Simulation summary

formula  space group  method  formation energy [eV/atom]
LiCrGe2O6 pyroxene  -  SCAN  -2.07
RbCu2VS4  Ama2  r2SCANh  -1.01